Computed values

crystal & symmetry & case & method & lowest optical phonon at the zone centre (negative if imaginary) [cm⁻¹] \\
\hline
Cr$_3$Mo$_4$N$_7$ & C2/m, no. 12 & - & SevenNet-l3i5 (machine-learned potential) & -219.6 \\
NbSiC2 & R3m & - & MACE-MPA-0 (machine-learned potential) & 142.4 \\
Sr2ZnN2 & I4/mmm & +2% biaxial strain in the (001) plane & optB88-vdW & 109.2 \\
Cu$_2$HfSc & P4/mmm, no. 123 & +1% [100] uniaxial strain & PBEsol & 108.0 \\
SbGa$_2$As$_3$ & P3m1, no. 156 & - & r2SCAN & 17.65 \\
Cd3Al & P4/mmm & - & LDA & 30.40 \\
ZnMg$_3$Se$_4$ & Pm-3m, no. 221 & - & SevenNet-0 (machine-learned potential) & 39.85 \\
VHf$_2$CN$_2$ & P3m1, no. 156 & - & PET-OMAD-S (machine-learned potential) & 105.7 \\
Al$_4$RhCo$_3$ & Im-3m, no. 229 & - & PET-OMat-S (machine-learned potential) & 167.7 \\
AgCNS & P6$_3$mc, no. 186 & - & PBE & 15.56 \\
Sn$_2$Ag$_2$C$_3$ & R3m, no. 160 & - & SevenNet-l3i5 (machine-learned potential) & -42.56 \\
BiAg$_2$SbS$_4$ & C2/m, no. 12 & - & PET-OMat-S+D3(BJ) (machine-learned potential) & -68.95 \\
NiRu$_3$Si$_4$ & Pm, no. 6 & - & SevenNet-0 (machine-learned potential) & 98.53 \\
ZnAl & P-6m2, no. 187 & - & PBEsol & 101.7 \\
hcp elemental ruthenium & P6$_3$/mmc, no. 194 & +1% isotropic strain within the (0001) plane & EAM (force field) & 180.6 \\
PbAlS2F & P4/mmm & +4.5% shear strain between [001] and [100] & PET-MAD-S 1.6 (machine-learned potential) & -40.33 \\